Computed values

Q: What does r2SCAN+rVV10 give for a sheet of PbBr2 (P3m1) (1 layer)?
A: The mean distance to the nearest neighbour is 3.042 Å, the height between the outermost atoms is 3.374 Å and the lattice constant a is 4.385 Å.

Q: What does r²SCAN give for the (11-20) surface of AlBSb2 (R3m) (4.0 Å film)?
A: The mean distance to the nearest neighbour is 2.312 Å, the distance between the film's outermost nuclei is 2.933 Å and the shortest distance between two atoms is 2.189 Å.

Q: What does GGA-PBE give for a (10-10) film of MoC (about 10 Å thick, with P for the outermost C)?
A: The mean distance to the nearest neighbour is 2.176 Å, the height between the outermost atoms is 10.25 Å and the distance from a replaced site to the nearest atom of the rest of the film is 2.512 Å.

Task: estimate the r²SCAN result for the (112̄0) surface of Al₂O₃ (#160) (t_film = 6.0 Å).
Answer: mean distance to the nearest neighbour 1.772 Å, distance between the film's outermost nuclei 4.948 Å and shortest distance between two atoms 1.683 Å

Q: What does GGA-PBE give for the (110) surface of B2 CuZn (t_film = 4.2 Å)?
A: The mean distance to the nearest neighbour is 2.586 Å, the distance between the film's outermost nuclei is 2.415 Å and the shortest distance between two atoms is 2.586 Å.

Task: estimate the GGA-PBE result for the (100) surface of NbW₂ (#139) (t_film = 4.8 Å).
Answer: mean distance to the nearest neighbour 2.652 Å, distance between the film's outermost nuclei 3.196 Å and shortest distance between two atoms 2.618 Å

Q: What does GGA-PBE give for the (101̄0) surface of NiPt (#166) (t_film = 6.3 Å)?
A: The mean distance to the nearest neighbour is 2.507 Å, the distance between the film's outermost nuclei is 4.872 Å and the shortest distance between two atoms is 2.439 Å.

Q: What does GGA-PBE give for the (110) surface of TaW (Pm-3m) (4.6 Å film)?
A: The mean distance to the nearest neighbour is 2.673 Å, the distance between the film's outermost nuclei is 2.188 Å and the shortest distance between two atoms is 2.673 Å.

Task: estimate the rVV10 result for a sheet of graphite (C) (P63/mmc) (2 layers).
Answer: mean distance to the nearest neighbour 1.427 Å, height between the outermost atoms 3.423 Å and mean spacing of the layers 3.423 Å

Q: What does GGA-PBE give for the (110) surface of Al₃PN₂ (#36) (t_film = 10.1 Å)?
A: The mean distance to the nearest neighbour is 1.962 Å, the distance between the film's outermost nuclei is 9.122 Å and the shortest distance between two atoms is 1.807 Å.

Task: estimate the GGA-PBE result for the (101) surface of TiSb2 (I4/mcm) (4.4 Å film).
Answer: mean distance to the nearest neighbour 2.788 Å, distance between the film's outermost nuclei 3.478 Å and shortest distance between two atoms 2.784 Å

Q: What does rev-vdW-DF2 give for a sheet of SnSb₂Se₂Te₂ (#160) (1L)?
A: The mean distance to the nearest neighbour is 2.941 Å, the height between the outermost atoms is 11.08 Å and the lattice constant a is 4.190 Å.

Task: estimate the GGA-PBEsol result for the (001) surface of tetragonal LaNbO₄ (t_film = 8.6 Å).
Answer: mean distance to the nearest neighbour 1.950 Å, distance between the film's outermost nuclei 7.466 Å and shortest distance between two atoms 1.823 Å

Q: What does GGA-PBEsol give for the (112̄0) surface of Mg₂AsCl (#160) (t_film = 4.4 Å)?
A: The mean distance to the nearest neighbour is 2.459 Å, the distance between the film's outermost nuclei is 3.144 Å and the shortest distance between two atoms is 2.435 Å.

Q: What does GGA-PBEsol give for the (112̄0) surface of alpha-Ta₂C (#164) (t_film = 6.2 Å)?
A: The mean distance to the nearest neighbour is 2.114 Å, the distance between the film's outermost nuclei is 4.571 Å and the shortest distance between two atoms is 2.089 Å.

Task: estimate the GGA-PBE result for a (110) film of LiRuGa₂ (thickness ~11 Å, In replacing the outermost Ga atoms).
Answer: mean distance to the nearest neighbour 2.596 Å, height between the outermost atoms 9.560 Å and distance from a replaced site to the nearest atom of the rest of the film 2.685 Å